Simulation summary

Task: estimate the r2SCAN+rVV10 result for the band of the bend of SiH bonded to Ge and two Si (2 modes per cell) at the reacting site before the step Cl* + H* → HCl(g) (at two bonded surface atoms (Ge-Cl and Ge-H)) on H/Si(110) (H-capped everywhere but the reacting site) (1.3 nm² cell) (remark: not checked against measurements; this method's intensities are noisy on Si and Ge, and weak ones by twofold or more).
Answer: integrated IR absorption intensity per cell, polarised along the surface normal 2.1 km/mol

Task: estimate the rev-vdW-DF2 result for the band of the umbrella of CH3 bonded to O (2 modes per cell) at the reacting site after the step O-H* + SiPh(OMe)3 → O-SiPh(OMe)2* + MeOH on amorphous SiO2 with 4.1 OH per nm² (1.5 nm² cell) (remark: not checked against measurements; one small patch, and a learned potential made the glass; the product may have lower forms).
Answer: integrated IR absorption intensity per cell, polarised along the surface normal 0.2 km/mol